Simulation summary

| formula | method | remark | nearest O neighbor distance in the transition-state geometry of the most favorable hop [Å] | height above the topmost atom of the clean surface at the saddle point of the lowest-barrier hop [Å] | q_Bader(TS), lowest-barrier hop [e] | magnitude of the adatom's Hirshfeld spin moment at the transition state of the lowest-barrier hop [μ_B] |
|---|---|---|---|---|---|---|
| single Pb adatom on TiN(111) with 1 ML of O occupying the sites of the next N layer | r²SCAN+rVV10 | an idealized termination | 2.20 | 1.77 | 1.35 | 0.00 |